Task: estimate the PBEsol result for SrCa (Pm-3m).
Answer: B<sub>0</sub> 15 GPa

Q: What does PET-OMat-S (machine-learned potential) give for Ti<sub>2</sub>HfCN<sub>2</sub> (Imm2)?
A: The B<sub>0</sub> is 251 GPa.

Q: What does PET-MAD-S 1.6 (machine-learned potential) give for TaNb3Ru4 (Cmmm)?
A: The B<sub>0</sub> is 205 GPa.

Q: What does PBEsol give for SnC2SiO8 (Imm2)?
A: The B<sub>0</sub> is 98 GPa.

Q: What does PBEsol give for MgScGaO4 (R3m)?
A: The B<sub>0</sub> is 166 GPa.

Q: What does MACE-MPA-0 (machine-learned potential) give for Ti2RuAl3 (I-4m2)?
A: The B<sub>0</sub> is 124 GPa.

Task: estimate the PET-OMat-S (machine-learned potential) result for LuBiV<sub>2</sub>O<sub>8</sub> (I-4).
Answer: B<sub>0</sub> 138 GPa

Task: estimate the SevenNet-0 (machine-learned potential) result for SrPb<sub>2</sub>BaHF<sub>7</sub> (Amm2).
Answer: B<sub>0</sub> 54 GPa